Calculated properties

According to PBEsol, the (100) surface of Pd2GeSi in Pmn21 (7.0 Å film) (remark: doubtful: it includes the strain energy of another functional's geometry) has a surface formation energy of 1.4 J m-2.
According to PBE+rVV10L, the (110) ordered W0.5Mo0.5 surface in Cmme (5.1-Å-thick slab) (remark: doubtful: it includes the strain energy of another functional's geometry) has a surface formation energy of 3.5 J m-2.
At the PBE level, the (110) Pd5Ti3 surface in P4/mmm (4.7-Å-thick slab) shows a surface formation energy of 1.5 J m-2.
According to WC, the (100) surface of BaAl4 in I4/mmm (9.0 Å film) (remark: doubtful: it includes the strain energy of another functional's geometry) has a surface formation energy of 1.0 J m-2.
At the PET-OMAD-S+D3(BJ) (machine-learned potential) level, the (100) surface of Sr2MgB2S6 in C2/m (9.7 Å film) shows a surface formation energy of 0.7 J m-2.
According to MACE-MPA-0 (machine-learned potential), the (001) beta-TaNO surface in P2_1/c (10.2-Å-thick slab) has a surface formation energy of 1.4 J m-2.
At the revPBE level, the (111) Cs2GeCl6 surface in Fm-3m (17.7-Å-thick slab) (remark: doubtful: it includes the strain energy of another functional's geometry) shows a surface formation energy of 0.0 J m-2.
At the SevenNet-0 (machine-learned potential) level, the (100) TaAlO4 surface in C2/m (5.8-Å-thick slab) shows a surface formation energy of 0.6 J m-2.
According to PBE, the (001) surface of Ru2Ir in C2/m (18.7 Å film) has a surface formation energy of 3.1 J m-2.
According to optB88-vdW, the (11-20) NbSiC2 surface in R3m (8.0-Å-thick slab) (remark: doubtful: it includes the strain energy of another functional's geometry) has a surface formation energy of 1.9 J m-2.
According to WC, the (110) PbYPSe surface in P4/mmm (11.8-Å-thick slab) (remark: doubtful: it includes the strain energy of another functional's geometry) has a surface formation energy of 0.5 J m-2.
At the LDA level, the (110) BiCoTi surface in F-43m (4.2-Å-thick slab) (remark: doubtful: it includes the strain energy of another functional's geometry) shows a surface formation energy of 1.6 J m-2.